Task: estimate the r2SCAN result for monoclinic SSeTa$_8$ in C2/m, No. 12.
Answer: formation energy -0.28 eV/atom

Q: What does r2SCAN give for monoclinic Mg$_5$O$_6$Zn in C2/m, No. 12?
A: The formation energy is -2.76 eV/atom.